## rupture of the silicon–carbon bond of the low-k organosilicate model compound Si(OH)$_{3}$-CH$_{3}$ by HF in an aqueous medium, without additional explicit water molecules, etchant 1 mol L⁻¹, associative route
DLPNO-CCSD(T)/CBS//B3LYP-D4 plus ωB97M-V/SMD solvation results
remark: this method missed its lab check
free energy of the pre-reaction complex with respect to the isolated reactants at 25 °C: 6.0 kJ/mol
ΔG‡(TS1) vs. separated reactants (Si–F formation + H transfer, 25 °C): 109.2 kJ/mol
relative Gibbs energy of the intermediate adduct (25 °C, separated reactants taken as zero): 59.9 kJ/mol
G$_{rel}$(TS2) at 25 °C (Si–C bond rupture and H transfer, separated reactants = 0): 167.0 kJ/mol
G(product complex) − G(separated reactants) at 25 °C: -112.9 kJ/mol

## the aqueous cleavage of the Si-Sn bond of SiH2(OH)-SnH3 (a cluster model of SiGeSn) by HF2⁻, 3 further explicit waters, etchant at 1 mol/L, associative path
r²SCAN-D4/SMD//B3LYP-D4 results
remark: this method missed its lab check
free energy of the pre-reaction complex with respect to the isolated reactants at 25 °C: 14.7 kJ/mol
G$_{rel}$ of the 1st intermediate (adduct, T = 25 °C, referenced to separated reactants): 27.3 kJ/mol
Gibbs free energy of the second intermediate (bond cleaved, new group on the central atom) relative to the separated reactants at 25 °C: -20.3 kJ/mol
Gibbs free energy change from the separate reactants to transition state 3 (forming the Si–F bond and transferring H) at 25 °C: -4.5 kJ/mol
free-energy change for forming the third intermediate (cleaved bond, new group at the reaction centre) from the separated reactants at 25 °C: -16.7 kJ/mol
Gibbs energy of the fourth intermediate relative to the separated reactants, with the bond broken and a new group on the center, 25 °C: -23.7 kJ/mol